We ran SevenNet-l3i5 (machine-learned potential) on Mg2ZrTiO6 (P4/mmm, no. 123) and found that its polycrystalline shear modulus in the Voigt-Reuss-Hill approximation is 67.92 GPa, its Young's modulus (Voigt–Reuss–Hill average) is 179.7 GPa, its elastic constant C11 is 260.7 GPa, its elastic constant C12 is 162.1 GPa, its elastic constant C13 is 90.34 GPa and its elastic constant C33 is 318.0 GPa.

When TiGeO4 (Pmn2_1, no. 31) (on the lattice of SnGeO4) is calculated with DFT-PBE, the mh* (harmonic average over directions) is 1.708 mₑ.

When HfTaNbN3 (Cm) is calculated with DFT-PBE, the minimum first-shell coordination distance d_min of Hf is 2.231 angstrom and the distance from Hf to its farthest first-shell neighbor is 2.265 angstrom.

When BaSrRu2O6 (Imm2) is calculated with DFT (r2SCAN), the D(E) averaged from about 0.4 eV below to about 0.4 eV above EF is 0.282 states/eV per atom, the spin polarization near EF is -66.40 % and the maximum local spin moment is 1.415 Bohr magnetons.

When CuS (P4_2/mmc, no. 131) (at 5 GPa) is calculated with DFT (r2SCAN), the calculated bandgap is 0.00 eV.

We ran DFT-PBEsol on a free-standing 2D crystal of GeSe2 (+1.6% biaxial strain in its plane) and found that its work function is 5.72 eV.

When VWO4 (I-4m2, no. 119) is calculated with DFT (LDA), the D(E) averaged from about 0.2 eV below to about 0.2 eV above EF is 0.355 states/eV per atom.

We ran DFT-PBEsol on Na3SbS4 (I-43m, no. 217) (-1% uniaxial strain along [111]) and found that its lowest optical-branch frequency at the BZ center (negative for an imaginary mode) is 63.74 cm⁻¹, its ε∞ (isotropic average) is 5.085 and its orientationally averaged refractive index in the long-wavelength limit is 2.255.

When GaB5N6 (P-62m, no. 189) (-2.4% biaxial strain in the (11-20) plane) is calculated with DFT (LDA), the mh* (harmonic average over directions) is 0.920 mₑ.

We ran hybrid DFT (HSE06) on Si3GeSn2 (Imm2) and found that its calculated bandgap is 0.74 eV.

Experiment gives ZnS (zinc blende, F-43m) a formation enthalpy of -203 kJ/mol (298 K). We ran DFT (r2SCAN) on 10H-ZnS and found that its E_form is -1.00 eV atom⁻¹.

We ran DFT (LDA) on CuPt-ordered In2PAs (R3m) (remark: without LO-TO splitting) and found that its highest phonon wavenumber at q = 0 (without LO–TO splitting) is 311 cm⁻¹.